{"compound": "wurtzite gallium nitride", "system": "Co replacing Ga, charge 0, spin 2, about Cs symmetry, nucleus: Ga with 4 N at 1.94 to 1.96 Å, 3.16 Å from the atom with the most spin", "method": "HSE", "remark": "the isotropic part lacks core polarization", "isotropic hyperfine parameter a(⁶⁹Ga) [MHz]": 5.66, "axial hyperfine coupling constant b of ⁶⁹Ga (with A∥ = a + 2b) [MHz]": 1.40}